Calculated properties

FePd3 in Pmmm; WC; lowest ω<sub>opt</sub>(Γ) (< 0 if imaginary): 95.37 cm-1
Nb1 S1 Se1, sheet, uniaxial strain of -1.5% in the sheet plane, transverse to the shortest primitive vector; DFT-PBE (remark: doubtful); workfunction: 5.6 eV
β-Zn2V2O7 in C2/m; DFT-PBEsol (remark: doubtful); electron effective mass m*: 1.35 m_0
TaMoCuAl5 in P4/mmm, -2% biaxial strain in the (001) plane; DFT-r2SCAN; cell volume per atom: 15 Å³/atom
In2 O3 S3 V2 in #5, spin-unpolarized; DFT (LDA) (remark: doubtful: it includes the strain energy of another functional's geometry); energy relative to the ferromagnetically initialized configuration: 48.00 meV per V atom
Mg2 O6 Sn1 Zr1 in #123; DFT-PBEsol; calculated lowest direct band-gap energy E<sub>dir</sub>: 0.892 eV
Ge3 Si7 Sn4 in #44, uniaxial strain ε = +1% along [010]; DFT-PBEsol; calculated bandgap energy: 0.0 eV
Ir3Pt in Cmmm, +1.6% uniaxial strain along [100]; DFT-PBE; cell volume per atom: 15 Å³/atom
orthorhombic PtSi in Pnma, -1% biaxial strain in the (001) plane; DFT-PBE; near-Fermi-level density of states (DOS, window half-width ≈ 0.2 eV): 0.250 states/eV per atom; ΔE vs. the undeformed cell: 2.663 meV/atom; average in-plane stress (tensile positive): -2.675 GPa
ZrSe2, sheet; DFT-HSE06; calculated bandgap energy: 1.0 eV
Hf4N3 in I4/mmm, +1.5% uniaxial strain along [001]; DFT-PBEsol; unit cell dimension a: 4.472 Å; c lattice constant: 9.167 Å; D<sub>calc</sub>: 13.69 g cm⁻³; mean nearest-neighbour (NN) spacing: 2.212 Å; d<sub>min</sub>(Hf–first shell): 2.179 Å; longest Hf bond length in the first coordination shell: 2.292 Å
Ga1 Li2 in #194; DFT-PBE; ρ<sub>0</sub> × λ (∥ c): 9.264 10⁻¹⁶ Ω m²